Formula	Space group	Method	Remark	Energy of formation [eV/atom]
orthorhombic Al3CuIrPt	Pmm2	LAK	doubtful: it includes the strain energy of another functional's geometry	-0.21
cubic CoFeTaTi	F-43m	GGA-PBEsol	-	-0.29
rhombohedral Ag2CuInY4	R-3m	HSE	doubtful: it includes the strain energy of another functional's geometry	-0.40
Sr2PtAuGa12	I4/mmm	GGA-PBEsol	-	-0.45
monoclinic GeS3Sr2	C2/c	WC	-	-1.65
monoclinic BiCa2HfO6	C2/m	r²SCAN	-	-2.79
orthorhombic Ag2Rb2Se4Zr	C222	GGA-PBEsol	-	-0.96
monoclinic LiNaO6Ru2	C2	r²SCAN	-	-1.35
tetragonal Al3FeRh2	P4/mmm	HSE	-	-0.89
SnHg3Se2Te2	Cmm2	PET-MAD-S 1.6+D3(BJ) (machine-learned potential)	-	-0.19
monoclinic Pt2Sn3	P2_1/m	r²SCAN	-	-0.45
hexagonal ReS4W	P-6m2	r²SCAN+D3(BJ)	-	-0.68